- TlSrSbI6 (#149): r²SCAN shifted to the HSE06 gap with spin–orbit coupling calculated onset above band gap 0.37 eV, onset of direct absorption at 10 per μm 2.66 eV, direct absorption at 589 nm 0.00 per μm, efficiency of an ideal solar cell 0.5 μm thick by direct absorption 12.4 %
- C26H22Bi2Br6S4 (#2): r²SCAN shifted to the HSE06 gap with spin–orbit coupling calculated onset above band gap 0.03 eV, onset of direct absorption at 10 per μm 2.67 eV, direct absorption at 589 nm 0.00 per μm, efficiency of an ideal solar cell 0.5 μm thick by direct absorption 17.6 %
- Na2PdTe2 (#36): r²SCAN+rVV10 shifted to the HSE06 gap calculated onset above band gap 0.56 eV, onset of direct absorption at 10 per μm 1.84 eV, direct absorption at 589 nm 31 per μm, efficiency of an ideal solar cell 0.5 μm thick by direct absorption 17.3 %
- RbAgTiBr6 (#149): r²SCAN+rVV10 shifted to the HSE06 gap calculated onset above band gap 0.04 eV, onset of direct absorption at 10 per μm 2.18 eV, direct absorption at 589 nm 3.5 per μm, efficiency of an ideal solar cell 0.5 μm thick by direct absorption 15.5 %
- EuGdAl3O7 (#4): r²SCAN shifted to the HSE06 gap calculated onset above band gap 0.17 eV, onset of direct absorption at 10 per μm 2.29 eV, direct absorption at 589 nm 0.47 per μm, efficiency of an ideal solar cell 0.5 μm thick by direct absorption 16.0 %
- CeNdBr5 (P21/m): r²SCAN+rVV10 shifted to the HSE06 gap (remark: 4f levels left out) calculated onset above band gap 0.44 eV, onset of direct absorption at 10 per μm 1.24 eV, direct absorption at 589 nm 3.8 per μm, efficiency of an ideal solar cell 0.5 μm thick by direct absorption 16.6 %
- AgGa5Se8 (C2): r²SCAN shifted to the HSE06 gap calculated onset above band gap 0.56 eV, onset of direct absorption at 10 per μm 2.86 eV, direct absorption at 589 nm 1.3 per μm, efficiency of an ideal solar cell 0.5 μm thick by direct absorption 21.1 %
- LaBi3O4I4 (#38): r²SCAN shifted to the HSE06 gap with spin–orbit coupling calculated onset above band gap 0.14 eV, onset of direct absorption at 10 per μm 2.83 eV, direct absorption at 589 nm 1.1 per μm, efficiency of an ideal solar cell 0.5 μm thick by direct absorption 19.7 %
- Sr4BiSbO (#107): r²SCAN shifted to the HSE06 gap with spin–orbit coupling calculated onset above band gap 0.18 eV, onset of direct absorption at 10 per μm 2.13 eV, direct absorption at 589 nm 9.6 per μm, efficiency of an ideal solar cell 0.5 μm thick by direct absorption 26.8 %
- LiTbSe2 (#166): r²SCAN shifted to the HSE06 gap (remark: 4f levels left out) calculated onset above band gap 1.22 eV, onset of direct absorption at 10 per μm 3.55 eV, direct absorption at 589 nm 0.00 per μm, efficiency of an ideal solar cell 0.5 μm thick by direct absorption 0.7 %
- Bi2MgFeO6 (R3): r²SCAN+U shifted to the HSE06 gap calculated onset above band gap 0.16 eV, onset of direct absorption at 10 per μm 1.34 eV, direct absorption at 589 nm 5.9 per μm, efficiency of an ideal solar cell 0.5 μm thick by direct absorption 27.5 %
- SrEuF4 (P4/mmm): r²SCAN shifted to the HSE06 gap calculated onset above band gap 1.01 eV, onset of direct absorption at 10 per μm 3.96 eV, direct absorption at 589 nm 0.00 per μm, efficiency of an ideal solar cell 0.5 μm thick by direct absorption 0.9 %